crystal & case & method & remark & result \\
\hline
amorphous In-Ga-Zn oxide (In:Ga:Zn = 10:1:1) & O atom (bonded to 3 In and 1 Ga; 3.68 Å from the defect) at interstitial H (charge -1; as H on metal; nearest metals In at 1.9 Å, In at 2.3 Å, In at 2.9 Å, Ga at 3.1 Å and Ga at 3.4 Å) & HSE06 on r²SCAN geometries & such values missed their lab check; a learned potential made the glass; usually not the lowest form at this charge & ¹⁷O quadrupole coupling C_Q (eQV_zz/h) 2.28 MHz \\
amorphous mixed oxide of indium, gallium and zinc in the atomic proportions 3:1:1 & O atom (bonded to 2 In, 1 Ga and 1 Zn; 3.20 Å from the defect) at an O vacancy (charge +2; the missing O was bonded to 2 In and 2 Zn; nearest metals Zn at 2.2 Å, Zn at 2.7 Å, In at 2.9 Å, Ga at 3.1 Å and Ga at 3.1 Å) & r²SCAN & such values missed their lab check; a learned potential made the glass & ¹⁷O quadrupole coupling C_Q (eQV_zz/h) 2.96 MHz; EFG asymmetry parameter η 0.09 \\